Simulation summary

RbBS3 [P21/c], cesium substitutional on rubidium (CsRb), substitution level 1/8 by HSE06 -> lattice constant a 7.263 angstrom, lattice constant b 12.08 angstrom, unit-cell parameter c 5.846 angstrom, mean dopant–neighbour distance over the 11 closest atoms 3.693 angstrom, change in cell volume per atom 1.101 %
WSi4C5 [R3m], Sn substituting for Si (site 4 of 4), 1 in 16 by r²SCAN (remark: doubtful: the cells may differ in a second way, such as a distortion that only some of them made, so their differences needn't come from the stated change) -> substitution energy 2.9 eV
hafnium molybdate (HfMo2O8) [P-3m1] by LAK -> calculated lowest direct band-gap energy E_dir 3.900 eV
Sc3PdAl3Si2(10-10) slab [P-62m], film 22.8 angstroms in thickness by r2SCAN+D3(BJ) -> work function Φ 3.3 eV
Al4N3P [P3m1], neutral aluminum vacancy (VAl) (site 3 of 4), 32-atom supercell, elemental reference states by r²SCAN -> formation enthalpy 5.4 eV
SnCoGe [F-43m], (110) surface, 14.5 Å film by r²SCAN -> γ_surf 1.0 J m-2
Mg2Lu Laves phase(10-10) slab, film 10.2 angstroms in thickness by PET-OMAD-S (machine-learned potential) -> γ_surf 1.0 J m-2
YbPd2Pt [P4/mmm] by OFR2 -> N(E) within ~0.4 eV of E_F 0.788 states/eV per atom, alloy formation enthalpy from the Pm-3m parent compounds YbPt3 and YbPd3 -8.032 meV/atom
Zr2NbTi3Ge2Si [Amm2] by r²SCAN -> crystallographic density D_x 6.307 g/cm³, mean nearest-neighbour distance 2.646 angstrom, lattice constant a 3.704 angstrom, lattice constant b 12.06 angstrom, unit-cell parameter c 6.980 angstrom, average distance from Zr to its 11 nearest neighbors 2.967 angstrom
Ti2Co3Al [Cmmm] by PBEsol -> lowest zone-center optical phonon frequency (negative if imaginary) 140.8 cm-1
La2Co2GeSi [P4mm], arsenic substitutional on germanium (AsGe), substitution level 1/4 by PBEsol (remark: doubtful: the average over energy may be far from the value at the Fermi level itself, and can even change the other way) -> N(E) within ~0.4 eV of E_F 0.722 states/eV per atom, spin polarization near the Fermi level 13.92 %
SrPdNiGa5 [Imm2] by r²SCAN -> V/N 18 Å³ per atom
La2Zn4Ge2CN [C2/m] by r²SCAN -> average distance from N to its 2 nearest neighbors 1.977 angstrom, average distance from C to its 2 nearest neighbors 1.974 angstrom
Gd2Si2O7 [C2/m], In substituting for Si, 1 in 6 by PBEsol -> total spin magnetic moment of the cell 41 Bohr magnetons, maximum site-projected spin moment 6.832 Bohr magnetons
BaYAg2(110) slab [P4/mmm], film 10.6 angstroms in thickness by LDA -> work function Φ 2.0 eV
Zn2SeTe(010) slab [Cm], film 4.1 angstroms in thickness by HISS (remark: doubtful: it includes the strain energy of another functional's geometry) -> γ_surf 0.3 J m-2